Al5P4Sb [Imm2] was studied in GFN1-xTB (tight binding), where its Debye temperature from elastic constants equals 408.3 K.

Within DFT-PBEsol, dhcp palladium [P6_3/mmc, no. 194] is found to have a Debye temperature from elastic constants of 267.5 K. When Pd (Fm-3m) is measured, the Debye temperature is 275 K.

In4Al2P3Sb2As [Cm, no. 8] was studied in PET-OMAD-S (machine-learned potential), where its Debye temperature from elastic constants equals 258.7 K.

Ti3Si3N8 [P-6] was studied in DFT-PBE, where its Debye temperature from elastic constants equals 610.9 K.

Within PET-OMat-S (machine-learned potential), B1 aluminum nitride is found to have a Debye temperature from elastic constants of 1098 K. Measurements on AlN (wurtzite, P63mc) find a Debye temperature of 962 K (for T < 300 K).

barium zirconium selenide [Pnma, no. 62] was studied in DFT-PBEsol, where its Debye temperature from elastic constants equals 241.7 K.

Within DFT-PBE, ordered K0.5Rb0.5H [P4/mmm, no. 123] is found to have a Debye temperature from elastic constants of 216.9 K.

ordered Sn0.125Si0.875 [Pm, no. 6] was studied in DFT-PBEsol, where its Debye temperature from elastic constants equals 482.4 K.

Within PBEsol+D3, ordered Mg0.5Hg0.5Se0.5Te0.5 [Pmm2, no. 25] is found to have a Debye temperature from elastic constants of 148.5 K.

MgO [Fm-3m] was studied in SevenNet-0 (machine-learned potential), where its Debye temperature from elastic constants equals 778.9 K. When it is measured, the Debye temperature is 942 K (periclase, 298 K, from elastic constants, from room-temperature elastic data).

ordered Ti0.5Zr0.5C [P4/mmm, no. 123] was studied in rev-vdW-DF2, where its Debye temperature from elastic constants equals 783.3 K.

Within GFN1-xTB (tight binding), SnSi2Ge3 [Imm2, no. 44] is found to have a Debye temperature from elastic constants of 315.5 K.

SrMgO2 [Pnma, no. 62] was studied in rigid-ion Morse (force field), where its Debye temperature from elastic constants equals 405.1 K.

Within r2SCAN+D3(BJ), LiPSe2 [C2/m] is found to have a Debye temperature from elastic constants of 247.6 K.

GaB2PAs2 [P3m1, no. 156] was studied in DFT-PBEsol, where its Debye temperature from elastic constants equals 483.5 K.

lanthanum niobate [P2/c, no. 13] was studied in DFT-PBEsol, where its Debye temperature from elastic constants equals 434.1 K.